DFT results

| crystal | space group | case | method | calculated band gap [eV] |
|---|---|---|---|---|
| tetragonal Rh₃Si(101) surface | I4/mcm, No. 140 | 8.6-Å-thick slab | GGA-PBEsol | 0.00 |
| monoclinic ordered Cs₀.₅K₀.₅NaTe₀.₇₅Se₀.₂₅ | Pm, No. 6 | - | B1WC | 2.70 |